Simulation summary

Q: What does HSEsol give for the (100) surface of BaMg2Si2 (space group I4/mmm) (13.8 Å film) (remark: doubtful: it includes the strain energy of another functional's geometry)?
A: The surface energy per unit area is 0.99 J/m2.

Q: What does PBEsol give for In at the Se position (4-fold site) in Bi$_{2}$Se$_{3}$O$_{10}$ (space group C2/c) (substituted fraction x = 1/6)?
A: The substitutional energy is 1.54 eV.

Q: What does HSE06 give for BeSiP$_{2}$ (space group Pmn2$_{1}$)?
A: The calculated band gap is 0.99 eV.

Q: What does BEEF-vdW give for Pb at the Mg position (15-fold site) in CaMg$_{6}$Zn$_{6}$ (space group P6/mmm) (substituted fraction x = 1/18)?
A: The near-Fermi-level density of states (DOS, window half-width ≈ 0.4 eV) is 0.354 states/eV per atom.

Task: estimate the HSE06 result for Pb at the Al position (site 2 of 6) in AgCu$_{3}$Al$_{6}$ (space group P3m1) (substituted fraction x = 1/18).
Answer: substitutional energy 1.12 eV

Task: estimate the r2SCAN+D3(BJ)-ATM result for an atomically thin sheet of ordered W$_{0.6}$Mo$_{0.4}$S$_{2}$ (space group Cm) (2L) (remark: doubtful).
Answer: CBM depth below vacuum 4.17 eV

Q: What does WC give for Pb4CdS3Se2 (space group I4mm)?
A: The calculated band gap is 0.15 eV.

Experimentally, As2Se3 (amorphous) has an optical gap of 1.76 eV (298 K, Tauc gap).
Q: What does HSE06 give for As2Se3 (space group C2/m)?
A: The calculated maximum bandgap in the neighbourhood of the Fermi energy is 1.088 eV and the calculated E$_{gap}$ (HOMO-LUMO) is 1.088 eV.

Q: What does SG4 give for the (100) face of rubidium silver bismuth chloride (Rb$_{2}$AgBiCl$_{6}$) (space group I4/m) (film 14.6 angstroms in thickness)?
A: The CBM depth below vacuum is 3.58 eV.

Task: estimate the r²SCAN result for Pt$_{6}$AuSn (space group P4/mmm).
Answer: near-Fermi-level density of states (DOS, window half-width ≈ 0.4 eV) 0.842 states/eV per atom

Q: What does HSE06 give for the (001) face of NaFeGe$_{2}$O$_{6}$ (space group C2/c) (film 5.3 angstroms in thickness) (remark: not the ground state)?
A: The largest local magnetic moment (spin contribution) is 4.005 μB.

Q: What does HISS give for the (110) face of silver aluminate (AgAlO$_{2}$) (space group I$\bar{4}$2d) (film 5.2 angstroms in thickness)?
A: The E$_{vac}$ − E$_{VBM}$ is 7.09 eV.

Task: estimate the r²SCAN result for Mn$_{3}$Fe$_{9}$Co$_{2}$Ni (space group Cm) (remark: doubtful).
Answer: ΔE$_{f}$ 0.08 eV/atom

Task: estimate the PBEsol result for the (001) face of YGaF$_{6}$ (space group Fm$\bar{3}$m) (film 16.2 angstroms in thickness).
Answer: E$_{vac}$ − E$_{VBM}$ 8.77 eV

Task: estimate the PET-OMat-S (machine-learned potential) result for Zn substituting for Pd (next to 6 Hg and 3 La) in LaPdHg (space group P31m) (1 in 9).
Answer: substitutional energy 0.86 eV

Q: What does HSE06 give for the (11$\bar{2}$0) face of Sc$_{2}$NS (space group P6$_{3}$/mmc) (film 6.6 angstroms in thickness)?
A: The calculated band gap is 0.00 eV.